an In vacancy near the interface of HfO2 on In-terminated InAs(001), 1.0 Å into the InAs from interface 2, the lower cation-terminated (001) face of InAs against HfO2, at a site bonded to 2 As + 2 O
functional: TASK
remark: one site in one model; a metastable level in HSE06; the defect moves or rebonds away from this site; the same calculation in HSE06 missed its lab check
trap energy E_T − E_V for the +3/+2 transition, with respect to the InAs valence band: 0.28 eV